| Crystal | Case | Method | Result |
|---|---|---|---|
| first intermediate in the aqueous oxidation of the Si-Si bond of Si(OH)3-Si(SiH3)(GeH3)2 (a cluster model of SiGe) by peracetic acid | 3 further explicit waters, etchant at 1 mol/L, multistep oxidation; at this point: adduct | B3LYP-D4/C-PCM | Si-Si distance (bond to the leaving group) 2.374 Å |
| the first transition state in the aqueous cleavage of the Si-Si bond of SiH(SiH3)2-SiH3 (a cluster model of silicon) by F⁻ | 4 further explicit waters, etchant at 1 mol/L, associative path; at this point: Si-F forms | B3LYP-D4/C-PCM | Si-Si distance (bond to the leaving group) 2.430 Å; magnitude of the imaginary frequency 67 cm-1; Si-F distance (forming bond) 2.098 Å; angle between the forming bond and the bond to the leaving group 177 degrees |
| second transition state in the aqueous cleavage of the Si-Si bond of Si(NH2)3-SiH3 (a cluster model of silicon-rich nitride) by water | 3 further explicit waters, in pure water, associative path; at this point: Si-Si breaks | B3LYP-D4/C-PCM | Si-Si distance (bond to the leaving group) 3.332 Å; magnitude of the imaginary frequency 145 cm-1 |
| the intermediate in the aqueous oxidation of the Si-Si bond of SiF3-Si(SiH3)2GeH3 (a cluster model of SiGe) by H2O2 | 3 further explicit waters, etchant at 1 mol/L, multistep oxidation; at this point: adduct | B3LYP-D4/C-PCM | Si-Si distance (bond to the leaving group) 2.361 Å; Si-O distance (new bond) 1.803 Å; angle between the new bond and the bond to the leaving group 86 degrees |